DFT results

Compound	Space group	Case	Theory	Remark	Result	observed
sodium thallide (NaTl)	-	(110)-oriented slab, about 8 Å thick	DFT (PBE)	-	lattice constant a 3.847 Å; lattice constant b 5.440 Å; mean distance to the nearest neighbour 3.280 Å; height between the outermost atoms 5.667 Å	-
gallium nitride (GaN)	-	(001)-oriented slab, about 8 Å thick	PW91	-	ionization potential 4.60 eV	-
silicon phosphide (SiP)	-	nanosheet	DFT-LDA	-	electron affinity 4.19 eV	-
orthorhombic Zr3WRu2Si3(010) surface	Amm2, orthorhombic	5.9 Å film	DFT (r2SCAN)	-	work function 3.97 eV	-
rhombohedral Cd2AsBr	R3m, rhombohedral	-	PET-OMat-S+D3(BJ) (machine-learned potential)	without LO-TO splitting	highest zone-center phonon frequency 212 cm⁻¹	-
trigonal GST-147	-	-	DFT (r2SCAN)	-	computed gap between filled and empty levels 0.133 eV	-
trigonal BaTlSiH(11-20) surface	P3m1, trigonal	6.8 Å film	DFT (PBEsol)	-	electron affinity 3.66 eV	-
rhombohedral InBP2	R3m, rhombohedral	aluminum replacing indium, 1 in 7	DFT-LDA	-	density of states within about 0.4 eV of the Fermi level 0.098 states/eV per atom	-
tetragonal Al3As2Sb	I-4m2, tetragonal	-	PBEsol+D3	-	computed band gap 1.10 eV	-
trigonal GaAlNAs(11-20) surface	P3m1, trigonal	5.3 Å film	DFT (PBEsol)	-	mean distance to the nearest neighbour 2.016 Å; distance between the film's outermost nuclei 4.539 Å; shortest distance between two atoms 1.829 Å	-
MnP-type platinum monogermanide(100) surface	Pnma, orthorhombic	8.7 Å film	DFT (PBE)	-	mean distance to the nearest neighbour 2.500 Å; distance between the film's outermost nuclei 7.875 Å; shortest distance between two atoms 2.466 Å	-
orthorhombic HfTiSi4	Amm2, orthorhombic	aluminum replacing silicon (site 3 of 4), 5% Al	DFT (PBE)	-	lattice constant a 3.624 Å; lattice constant b 3.628 Å; lattice constant c 14.10 Å; mean distance from the doped site to its 8 nearest neighbours 2.685 Å; change in volume per atom 0.415 %	-
HfTiO4	P21212	(010) surface, 7.6 Å film	DFT (PBEsol)	-	surface energy 1.40 J/m²	-
Cs2SnI6	Fm-3m	(111) surface, 20.9 Å film	PET-MAD-S 1.6 (machine-learned potential)	-	surface energy 0.07 J/m²	-
trigonal Sn2PtS4Se2	P-3m1, trigonal	-	rev-vdW-DF2	-	lattice constant a 3.705 Å; lattice constant c 16.85 Å	-
orthorhombic SiTeS	I212121, orthorhombic	-	DFT (PBEsol)	-	computed band gap 0.77 eV	-
β-platinum(II) iodide(010) surface	-	12.8 Å film	RPBE	-	ionization potential 5.38 eV	-
orthorhombic tridymite (SiO2)	C2221	(110) surface, 13.0 Å film	HSE06@PBE	-	computed band gap 3.94 eV	bulk SiO2 (phase not stated): band gap = 8.8 eV
rhombohedral copper indium oxide (CuInO2)	R3m, rhombohedral	(11-20)-oriented surface, 5.2 Å film	DFT (PBEsol)	-	electron affinity 4.59 eV	-
orthorhombic zirconium titanate (ZrTiO4)	Pmc21, orthorhombic	-	DFT (PBEsol)	-	volume 18.5 Å³ per atom	-
orthorhombic Al4PAs3	Pmm2, orthorhombic	lead replacing aluminum (next to 4 As), 6.25% Pb	DFT (PBEsol)	doubtful: the moment doesn't fit the electron count, so bands are partly filled on this k-mesh	net spin moment of the cell 0.824 μB; largest spin moment on one atom 0.088 μB	-
ruthenium (Ru)	-	(0001)-oriented slab, about 8 Å thick, with Co for the outermost Ru	vdW-DF-cx	-	net magnetic moment 0.76 μB per atom	-
Ge2Si3C3Sn2	P3m1	neutral Si vacancy (site 3 of 3), 30-atom cell	DFT (r2SCAN)	-	largest shift of a host atom 0.997 Å	-
L12 Cu3Pt(111) surface	-	4.2 Å film	PET-OMat-S (machine-learned potential)	-	surface energy 1.50 J/m²	-